DFT results

formula & space group & functional & remark & maximum zone-center phonon frequency (no LO-TO splitting) [cm^-1] \\
\hline
Mn$_2$HfWO$_8$ & Cmmm & r2SCAN+U & without LO-TO splitting & 815 \\